First-principles data

compound	space group	system	theory	residual resistivity in the dilute limit [μΩ cm per at.%]
cubic Cu	Fm-3m	substitutional Y atom (YCu)	LAK + defect scattering theory	8.21